First-principles data

Crystal & Symmetry & Method & Result \\
\hline
MgSnZn4O6 & P3 & SevenNet-l3i5 (machine-learned potential) & G$_H$ 31.79 GPa; VRH-averaged elastic modulus E 85.85 GPa; C$_{11}$ 145.5 GPa; C$_{12}$ 83.34 GPa; C$_{13}$ 64.86 GPa; C$_{33}$ 145.0 GPa \\
ordered Cd$_{0.5}$Mg$_{0.5}$Se$_{0.5}$Te$_{0.5}$ & No. 160 & DFT-PBEsol & incompressibility 43 GPa \\
AuSnSb & No. 156 & DFT-HSE06 & electronic DOS in a window of about ±0.2 eV centered on the Fermi energy 0.349 states/eV per atom; avg. Fermi velocity v$_F$ 13.43 10⁵ m/s \\
TiMoCo$_4$Ag$_2$ & No. 115 & MACE-MPA-0 (machine-learned potential) & ΔH$_f$ 0.25 eV per atom \\